Computed values

α-In2Se3-type In2S3 monolayer, at +2% biaxial strain, uniform polarization reversal at fixed lattice, starting with the fourfold metal below and sixfold above, s is the path length over all atoms
functional: r2SCAN+rVV10
remark: not checked against measurements
electrostatic potential difference Δφ at reaction coordinate s = 0.3 Å, vacuum above minus below: -1.58 V
electrostatic potential difference Δφ at reaction coordinate s = 0.6 Å, vacuum above minus below: -1.52 V
electrostatic potential difference Δφ at reaction coordinate s = 0.91 Å, vacuum above minus below: -1.40 V
electrostatic potential difference Δφ at reaction coordinate s = 1.22 Å, vacuum above minus below: -1.22 V
electrostatic potential difference Δφ at reaction coordinate s = 1.46 Å, vacuum above minus below: -1.05 V
electrostatic potential difference Δφ at reaction coordinate s = 1.84 Å, vacuum above minus below: -0.73 V